Simulation summary

Crystal, Symmetry, Case, Theory, Remark, ⁶⁹Ga isotropic hyperfine coupling [MHz], Dipolar hyperfine coupling T(⁶⁹Ga) (A∥ = A_iso + 2T) [MHz]
wurtzite GaN, P63mc, "arsenic–boron complex (AsN–BGa), charge +1, spin 1/2, about Cs symmetry, nucleus: Ga with 3 N at 1.92 to 1.93 Å and 1 As at 2.31 Å, 2.31 Å from the atom with the most spin", r2SCAN on HSE06 geometries, the isotropic part lacks core polarization; in a test radical the isotropic part was over 25% off the all-electron value, -40.1, 4.03